Calculations on CaBiS3 (space group C2/m, #12) with PET-OMAD-S (machine-learned potential) yield an average volume per atom of 26.2 Å³ per atom.
With r²SCAN, we obtain for Sc3InN4 (space group Pm-3m, #221) (pressure: 1.5 GPa) a lattice parameter along the a axis of 4.543 Å, a calculated density of 5.416 g/cm3, an average nearest-neighbor distance of 2.271 Å, a minimum first-shell distance around N of 2.271 Å, a longest center-to-vertex distance in the N coordination polyhedron of 2.271 Å and a ΔV/V of -0.739 %.
With PBEsol+DMFT, we obtain for Mn2Fe2HfZrSi4 (space group C222, #21) (+1.8% shear, axes [010] and [001]) a maximum long-time d-shell magnetic moment in the paramagnetic phase of 2.517 μB and a largest instantaneous d-electron local moment of 2.911 μB.
With PET-OMAD-S (machine-learned potential), we obtain for La2Ga3C (space group Imm2, #44) (remark: without LO-TO splitting) a maximum zone-center phonon frequency (no LO-TO splitting) of 533 cm-1.
Calculations on Mg3Ir2RhIn3 (space group P-62m, #189) with HSE06 yield a computed bandgap energy of 0.00 eV.
With r²SCAN-L, we obtain for LaAuGa6 (space group P4/mmm, #123) a formation energy from the elements of -0.43 eV/atom.
Calculations on HfMoN (space group P4/nmm) with r²SCAN yield an average volume per atom of 13.1 Å³ per atom.
With LDA, we obtain for HfCoZn (space group Cmcm, #63) an average volume per atom of 14.1 Å³ per atom.